Simulation summary

DFT-r2SCAN predicts that PdAg2F4 [I4/mmm] has an energy of formation of -1.25 eV per atom. DFT-r2SCAN predicts that HfAs2 (hafnium diarsenide) [P4/nmm] has an energy of formation of -0.82 eV per atom. r2SCAN+rVV10 gives Rb5O2F [Cmcm] an energy of formation of -1.49 eV per atom. DFT-r2SCAN predicts that AgCu5Sc6 [Cmmm] has an energy of formation of -0.26 eV per atom. r2SCAN+U predicts that KFePO4 [P21/c] has an energy of formation of -2.32 eV per atom. DFT-r2SCAN gives AlPd2MgSr [I-4m2] an energy of formation of -0.66 eV per atom. DFT-r2SCAN gives In3Ho5 [I4/mcm] an energy of formation of -0.53 eV per atom. DFT-r2SCAN predicts that Tm3B5O12 [Pmna] has an energy of formation of -3.22 eV per atom. DFT-r2SCAN predicts that Li3Mg2TaO6 [C2/m] has an energy of formation of -2.78 eV per atom. r2SCAN+rVV10 predicts that Cu2K3Cl6 [Immm] has an energy of formation of -1.60 eV per atom. DFT-r2SCAN predicts that MoHf5Si4 [P4/m] has an energy of formation of -0.82 eV per atom. DFT-r2SCAN gives LuTa3O9 [Pnma] an energy of formation of -3.27 eV per atom. DFT-r2SCAN gives In5Co2Nb4 [P2/m] an energy of formation of -0.07 eV per atom. DFT-r2SCAN gives Pd2AgCd3 [P4/mmm] an energy of formation of -0.33 eV per atom. r2SCAN+rVV10 predicts that U2CrBa3S9 [P-3m1] has an energy of formation of -1.93 eV per atom. DFT-r2SCAN gives Sc3MgS4 [I4/mmm] an energy of formation of -1.96 eV per atom. r2SCAN+rVV10 predicts that ZrN2H4F2 [C2/m] has an energy of formation of -1.58 eV per atom. r2SCAN+rVV10 gives HgCaNa2Sb2 [Pmc2_1] an energy of formation of -0.68 eV per atom. r2SCAN+U predicts that CsPbCuF6 [C2/m] has an energy of formation of -2.37 eV per atom. r2SCAN+rVV10 gives half-Heusler BiMgLi [F-43m] an energy of formation of -0.53 eV per atom. DFT-r2SCAN predicts that Ru4Hf5Sc [P4/mmm] has an energy of formation of -0.64 eV per atom. DFT-r2SCAN gives ZnPtRhMn [F-43m] an energy of formation of -0.59 eV per atom. DFT-r2SCAN gives PuNH [F-43m] an energy of formation of -1.08 eV per atom. DFT-r2SCAN gives RuMg2La2 [C2/c] an energy of formation of -0.17 eV per atom.